Calculated properties

amorphous oxide with a metal composition of In:Ga:Zn = 2:3:1, 11 O atoms (those within 4 Å of the defect) at an O vacancy holding one H (charge -1; as H on metal; the missing O was bonded to 2 In, 1 Ga and 1 Zn; nearest metals In at 2.1 Å, Zn at 2.1 Å, Ga at 2.3 Å, In at 2.9 Å and Ga at 3.4 Å)
functional: r2SCAN
remark: not checked against measurements; a learned potential made the glass; it may ionize in a larger cell; metals trap two of the electrons, and in HSE06 such forms are almost never as stable as charge +1; without the cell's charged background, about 0.2 eV higher per unit of positive charge
mean initial-state O 1s core-level shift (CLS) in binding energy vs. the same atoms without the defect: 0.09 eV

amorphous Al2O3 with an amorphous HfO2 overlayer, model's 3 O atoms bonded to two Al in the amorphous Al2O3 in a stack
functional: PBEsol on HSE06 geometries
remark: atoms' shifts narrowly missed their lab check; one small model of the interface
average initial-state O 1s core-level shift relative to the mean binding energy inside the amorphous Al2O3: -0.63 eV
minimum O 1s binding energy shift without final-state screening, measured from the average line inside the amorphous Al2O3: -0.85 eV
maximum O 1s binding-energy shift in the initial-state approximation, referenced to the mean in the amorphous Al2O3 interior: -0.34 eV

amorphous Ga-Zn oxide (Ga:Zn = 5:1), 12 non-hydroxyl O atoms (those within 4 Å of the defect) at interstitial H (charge +1; as a hydroxyl; nearest metals Ga at 2.4 Å, Ga at 2.5 Å, Ga at 2.9 Å, Ga at 3.1 Å and Zn at 3.3 Å)
functional: r2SCAN
remark: not checked against measurements; a learned potential made the glass; without the cell's charged background, about 0.2 eV higher per unit of positive charge
mean initial-state O 1s core-level shift (CLS) in binding energy vs. the same atoms without the defect: 0.12 eV

amorphous oxide with a metal composition of In:Ga:Zn = 5:1:6, 10 non-hydroxyl O atoms (those within 4 Å of the defect) at interstitial H (charge +1; as a hydroxyl; nearest metals In at 2.6 Å, In at 2.6 Å, Zn at 2.7 Å, Zn at 2.7 Å and In at 3.0 Å)
functional: r2SCAN
remark: not checked against measurements; a learned potential made the glass; without the cell's charged background, about 0.2 eV higher per unit of positive charge
mean initial-state O 1s core-level shift (CLS) in binding energy vs. the same atoms without the defect: -0.11 eV